Task: estimate the PBEsol result for Al substituting for Ga in Sc2ZnGa (P4/mmm) (1 in 8).
Answer: ΔE_sub 0.4 eV

Task: estimate the HSE06 result for the cesium hexafluorotitanate (110) surface (Fm-3m, no. 225) (9.5 Å film).
Answer: surface energy per unit area 0.1 J/m^2